BaCu2H4 [Cc, no. 9] was studied in HSE, where its calculated E_gap equals 2.20 eV.
Within HSE, ZrRhP [P21/m] is found to have a calculated E_gap of 0.00 eV.